Calculated properties

[PBE+D3(BJ)] Hf4 S1 Se7 (Cm, #8), -2.4% isotropic strain within the (100) plane: longest Se–X distance (X = first-shell neighbor) = 2.664 angstrom, (100) out-of-plane strain = 0.887 %
[PBE+D3(BJ)] selenium disulfide (C2, #5), 4 GPa: longest Se–X distance (X = first-shell neighbor) = 2.446 angstrom, volume change = -15.79 %